Calculated properties

Calculations on an O atom (bonded to 1 In and 2 Zn; to 1 In and 3 Zn without the defect; 1.77 Å from the defect) at an O vacancy holding two H (charge +2; as one H on metal and a hydroxyl; the missing O was bonded to 3 In and 1 Ga; nearest metals In at 2.1 Å, In at 2.2 Å, Ga at 2.3 Å, In at 2.4 Å and Ga at 3.4 Å) in amorphous-phase InGaZnO$_{4}$ with HSE06 on r²SCAN geometries (remark: such values missed their lab check; a learned potential made the glass) yield an electric quadrupole coupling constant C_Q of the O-17 nucleus of 4.07 MHz.

With HSE06 on r²SCAN geometries, we obtain for an O atom (bonded to 1 Ga and 3 Zn; 2.99 Å from the defect) at an O vacancy (charge 0; the missing O was bonded to 1 In, 1 Ga and 2 Zn; nearest metals Zn at 1.6 Å, In at 1.9 Å, Zn at 2.3 Å, Ga at 2.5 Å and Zn at 3.2 Å) in non-crystalline In–Ga–Zn oxide with [In]:[Ga]:[Zn] = 1:1:2 (remark: such values missed their lab check; a learned potential made the glass; it may ionize in a larger cell; includes a lasting rearrangement of the glass) an electric quadrupole coupling constant C_Q of the O-17 nucleus of -2.53 MHz.

Calculations on an O atom (neighbours Zn at 1.95 Å (which has 4 O), Zn at 1.98 Å (4 O), Zn at 1.99 Å (3 O), Zn at 2.00 Å (4 O); 2.34 Å from the defect) at an O vacancy (charge 0; the missing O was bonded to 1 In and 3 Zn; nearest metals In at 1.5 Å, Zn at 1.8 Å, Zn at 1.9 Å, Zn at 2.6 Å and Zn at 3.0 Å) in non-crystalline In–Ga–Zn oxide with [In]:[Ga]:[Zn] = 5:1:6 with LAK on r²SCAN geometries (remark: such values missed their lab check; a learned potential made the glass) yield an electric quadrupole coupling constant C_Q of the O-17 nucleus of -3.30 MHz and an EFG asymmetry parameter η of 0.63.

Calculations on an O atom (bonded to 2 In and 1 Ga at 1.85 to 2.26 Å) in amorphous In-Ga-Zn oxide (In:Ga:Zn = 2:2:1) (defect-free, quenched sample 4) with LAK on r²SCAN geometries (remark: such values missed their lab check; a learned potential made the glass) yield an electric quadrupole coupling constant C_Q of the O-17 nucleus of 4.65 MHz.